DFT results

InGaZnO4 quenched into the amorphous state at 3 K ps⁻¹, Ga atom (with a share of the trapped electrons; neighbours O at 1.87, 1.89 and 1.93 Å; nearest metal In at 2.67 Å; 3.57 Å from the defect) at interstitial H (charge -1; as a hydroxyl; nearest metals Ga at 2.4 Å, In at 2.5 Å, Zn at 2.6 Å, In at 2.6 Å and Ga at 3.5 Å); LAK ΔSCF on r²SCAN geometries (remark: not checked against measurements; a learned potential made the glass; metals trap two of the electrons, and in HSE06 such forms are almost never as stable as charge +1; includes a lasting rearrangement of the glass; without the cell's charged background, about 0.2 eV higher per unit of positive charge); XPS chemical shift ΔE_b of the Ga 2p level relative to its mean in the defect-free film -0.30 eV
α-quartz silicon(IV) oxide (P3_221, #154), Zn_Si, lowest-energy configuration for each charge state; hybrid DFT (HSE06) (remark: depends on the cell's size; not checked against measurements); lowest principal value of the force dipole tensor at defect charge q = 0 (positive when it dilates the crystal) -6.9 eV; second-largest principal component of the elastic dipole tensor for charge state 0 (positive if the defect expands the lattice) 7.5 eV; largest principal value of the elastic dipole tensor in charge state 0 (positive for lattice expansion) 15.6 eV
non-crystalline HfO2 with 6.7 surface OH groups per square nanometer, reaction O-H* + HfCp(NMe2)3 → O-Hf(C5H5)(NMe2)2* + HNMe2 (HfCp(NMe2)3 = (cyclopentadienyl)tris(dimethylamido)hafnium) at a full inhibitor layer of butyl(dimethylamino)dimethylsilane (bound by SiMe2(nBu)(NMe2) + H* → SiC6H15* + C2H7N; 2.5 per nm²), surface cell area 1.19 nm², p = 10 Pa; transition-state theory on rev-vdW-DF2//r²SCAN+rVV10 (remark: not checked against measurements; from a constrained structure, not a true saddle; one patch of a glass that a learned potential made; with estimated vibrations); decadic logarithm of the rate coefficient in s⁻¹ for reaction out of the adsorbed state at 250 °C -54.3